DFT results

[DFT-PBEsol] Cu (Fm-3m), solute Pt on the (100) surface, unreconstructed, with the step along [011], on the vicinal (9 -1 1) surface with terraces 11.4 Å wide, one Pt per 7.6 Å of step, with Pt in place of a top-layer Cu atom at the step's foot: vertical distance above the unrelaxed step edge = -1.66 Å, in-plane offset Δx from the unrelaxed step edge in the step-down direction = 1.34 Å, shortest Pt-Cu interatomic distance = 2.52 Å